Simulation summary

compound; symmetry; system; functional; result; observed
8H-zinc(II) sulfide; -; -1.2% isotropic strain within the (10-10) plane; PBEsol; computed minimum direct band gap 2.128 eV; unstrained ZnS (8H, P63mc): band gap = 3.83 eV
KAgC2; P4/mmm, tetragonal; -; TPSS; computed minimum direct band gap 2.820 eV; -
LiInTe2; P-3m1; -; DSH; computed minimum direct band gap 1.599 eV; LiInTe2 (chalcopyrite, I-42d): band gap = 1.46 eV
barium hexafluoroplumbate(IV) (BaPbF6); R-3m, rhombohedral; -; AM05; computed minimum direct band gap 3.134 eV; -
barium aluminum tantalate (Ba2AlTaO6); Fm-3m, cubic; with the lattice vectors of Sr2AlTaO6; HSEsol; computed minimum direct band gap 5.163 eV; -
Cu2GaBSe4; I-4; -; evGW0@r²SCAN; computed minimum direct band gap 1.916 eV; -
NaRhS2; R-3m, rhombohedral; -; r2SCAN; computed minimum direct band gap 0.941 eV; -
barium disulfide (BaS2); I4/mcm, tetragonal; with the lattice vectors of SrS2; HSE06; computed minimum direct band gap 2.659 eV; -
dimagnesium titanate (Mg2TiO4); C2/m, monoclinic; with the lattice vectors of Mg2HfO4; HSE06; computed minimum direct band gap 4.213 eV; -
K4AuCl3; Pm-3m; -; PBEsol0; computed minimum direct band gap 5.347 eV; -
W3Te5Se; Cm; on the lattice of W3Te5S; HSE06; computed minimum direct band gap 1.624 eV; -
Zn3S2Te; I-4m2, tetragonal; uniaxial strain ∥ [001]: -0.5%; PBEsol; computed minimum direct band gap 1.143 eV; -
Mg2Hg5S7; R3m, rhombohedral; [0001]–[1-100] shear strain: +3%; HSE06; "computed minimum direct band gap 0.990 eV; total energy per atom referenced to zero strain 1.155 meV/atom; shear stress τ 0.495 GPa"; -
Al2PAs; P-4m2; +2.4% uniaxial strain along [001], other dimensions held; r²SCANh; computed minimum direct band gap 2.357 eV; -
HfZr4S3Se7; P3m1, trigonal; +3% [11-20] uniaxial strain, lateral dimensions fixed; rVV10; computed minimum direct band gap 0.741 eV; -
Mg7CdO8; R-3m, rhombohedral; -; r2SCAN; computed minimum direct band gap 3.128 eV; -
CdZn6S7; R3m; -; r2SCAN; computed minimum direct band gap 2.138 eV; -
InGa4N5; I-4; -; HISS+SOC; computed minimum direct band gap 3.128 eV; In0.20Ga0.80N (alloy, P63mc): band gap = 2.4 eV (film, 298 K, n-type, corrected for Fermi energy using interpolated electron mass, resonant Raman scattering)
NaYOsH6; F-43m, cubic; under 8 GPa pressure; HSE06; computed minimum direct band gap 4.321 eV; -
antiperovskite K3OBr; -; -; HSE06@PBE; computed minimum direct band gap 2.417 eV; -
Be4IrIn; F-43m; on the lattice of Be4IrAl; PBEsol; computed minimum direct band gap 1.151 eV; -
Sr3SeO6; R-3; on the lattice of Ba3SeO6; rev-vdW-DF2; computed minimum direct band gap 2.120 eV; -
SnCl3; C2/m, monoclinic; -; TASK; computed minimum direct band gap 3.683 eV; -
NaSnP; R3m, rhombohedral; -; HSE06; "computed minimum direct band gap 1.905 eV; harmonic average of the effective mass of holes over crystal directions 0.469 m0"; -